Calculations on AlGaN₂ [P3m1] with HSE06 yield a ΔEf of -1.03 eV per atom.

Calculations on AcBiOS₂ [C2/m] with HSE06 yield a calculated minimum direct band gap of 1.47 eV.

With the learned potential PET-MAD, at its own relaxed structure and not DFT's, we obtain for NOPbTh₂ [I4̄m2] an equilibrium volume predicted by a machine-learned interatomic potential of 21.98 Å^3/atom, a MLFF-predicted E_form after MLFF relaxation of -2.171 eV per atom and a MLIP energy above competing phases (MLIP-relaxed structures) of -47 meV/atom.

With Boltzmann equation in PET-MAD, on a structure that the potential relaxed and DFT didn't, we obtain for Li₃N₃Y₂ [R3̄m] (temperature: 300) a MLIP-BTE fraction of phonon thermal conductivity arising from intermode tunneling at room temperature of 15 %, a relative contribution of four-phonon processes to the scattering of heat-carrying modes at room temperature, from the Boltzmann transport equation with a machine-learned potential of 17 % and a thermal-conductivity-weighted median phonon mean free path at room temperature from the BTE with a machine-learning interatomic potential of 11.3 nm.

Calculations on scheelite-type AsO₄Y [I4₁/a] with a calculation of effective masses (r2SCAN on HSE06's structure, without spin-orbit coupling) yield an energy separation between the VBM and the opposite-spin valence band edge of 0.00 eV.

With r2SCAN, we obtain for AgSbSe₂ [Fd3̄m] a highest conduction- or valence-band effective mass m* in any direction of 0.36 m_e.

With r2SCAN, we obtain for Ni₂Sr [P6/mmm] a density of 5.73 g cm⁻³, an energy relative to the most stable decomposition products of 111 meV/atom, an atomization energy per atom of 3.63 eV per atom and a total density of states (TDOS) at EF of 0.71 per eV per atom.

Calculations on Zr4RuOsSi4 [Cm] with PBEsol, Reuss's bound at 300 K yield a bulk modulus in the Reuss approximation at room temperature calculated with the PBEsol functional of 170.2 GPa.